Simulation summary

chalcopyrite zinc tin diarsenide, selenium dopant on a zinc site, sublattice concentration 1/10; HSE12s; calculated max. energy gap near EF: 0.909 eV; calculated gap between the highest occupied and lowest unoccupied levels: 0.909 eV [lab value: undoped ZnSnAs2 (I-42d): band gap = 0.73 eV]
monoclinic Ba₂Nb₂O₇ [C2/m], strontium dopant on a barium site, sublattice concentration 1/6; HSE06; calculated max. energy gap near EF: 5.865 eV; calculated gap between the highest occupied and lowest unoccupied levels: 5.865 eV
IrIn2BiO8 [Cmmm], neutral O interstitial, 24-atom cell; r²SCANh (remark: not the ground state; doubtful); calculated max. energy gap near EF: 1.200 eV
orthorhombic Ti₃Pt₃Ge₂Si [Imm2]; r²SCAN0; calculated max. energy gap near EF: 2.491 eV; calculated gap between the highest occupied and lowest unoccupied levels: 2.491 eV